crystal, space group, theory, result
CsRb2GaO3, C2/m, r²SCAN shifted to the HSE06 gap, "refractive index at 32° from [001] at a wavelength of 589 nm 1.74; refractive index at 589 nm for light polarized along b 1.77; n (λ = 589 nm, E at 45° to a) 1.78"
C26H28Cl2N4O2RuS2, C2, r²SCAN+rVV10 shifted to the HSE06 gap, "refractive index at 30° from [001] at a wavelength of 589 nm 1.76; refractive index at 589 nm for light polarized along b 2.04; n (λ = 589 nm, E at 26° to a) 2.35"
K2LiBi, Cmcm, r²SCAN shifted to the HSE06 gap with spin–orbit coupling, refractive index at 589 nm for light polarized along a 3.07; refractive index at 589 nm for light polarized along b 3.80; real part of the refractive index for E ∥ c at 589 nm 3.15
Li5Mn3O8, P1, r²SCAN+U shifted to the HSE06 gap, "refractive index n for 589 nm light polarised nearly perpendicular to (010) 2.14; refractive index at 26° from [001] at a wavelength of 589 nm 2.29; n (λ = 589 nm, E at 26° to a) 2.35"
FrRbAs3, Fmmm, r²SCAN+rVV10 shifted to the HSE06 gap, refractive index at 589 nm for light polarized along a 1.68; refractive index at 589 nm for light polarized along b 1.99; real part of the refractive index for E ∥ c at 589 nm 0.85
YBi3S6, P21/m, r²SCAN shifted to the HSE06 gap with spin–orbit coupling, refractive index at 6° from [001] at a wavelength of 589 nm 3.96; refractive index at 589 nm for light polarized along b 4.03; refractive index at 589 nm nearly normal to the bc plane 4.05
Ba4ZrV3O12, C2, r²SCAN+U shifted to the HSE06 gap, "n (λ = 589 nm, E at 3° to a) 2.22; refractive index at 589 nm for light polarized along b 2.23; refractive index n for 589 nm light polarised almost normal to the a–b plane 2.41"
Ti3SBr6Cl, P3m1, r²SCAN+U+rVV10 shifted to the HSE06 gap, ordinary-ray index of refraction at a wavelength of 589 nm 2.42; real part of the refractive index for E ∥ c at 589 nm 2.18
BaIn2HfF8, P2/m, r²SCAN shifted to the HSE06 gap, "refractive index at 13° from [001] at a wavelength of 589 nm 1.71; refractive index at 589 nm for light polarized along b 1.82; n (λ = 589 nm, E at 16° to a) 1.85"
Na5CeSe4, Immm, r²SCAN+rVV10 shifted to the HSE06 gap, refractive index at 589 nm for light polarized along a 2.02; refractive index at 589 nm for light polarized along b 1.97; real part of the refractive index for E ∥ c at 589 nm 1.99
CaZn2F6, P-31m, r²SCAN shifted to the HSE06 gap, ordinary-ray index of refraction at a wavelength of 589 nm 1.47; real part of the refractive index for E ∥ c at 589 nm 1.46
ordered RhTeBr0.5Cl0.5, Cm, r²SCAN+rVV10 shifted to the HSE06 gap, "n (λ = 589 nm, E at 57° to a) 3.67; refractive index at 589 nm for light polarized along b 4.12; refractive index at 29° from [001] at a wavelength of 589 nm 4.93"